First-principles data

Formula & Case & Method & Remark & Interlayer sliding barrier [meV per unit cell] & Interlayer sliding barrier per unit area [meV/Å^2] \\
\hline
a bilayer of α-In2Se3 (fourfold side down) on α-In2Se3 (fourfold side up) sliding from AcBbA BcCaB to AcBbA CaAbC stacking & sites lettered from the bottom, anions in capitals & rev-vdW-DF2 & not checked against measurements; a layer's own planes slip at some shifts, so it may keep its form only by symmetry; sensitive to the choice of valence shells; a change to the β form may be easier than sliding & 20.43 & 1.433 \\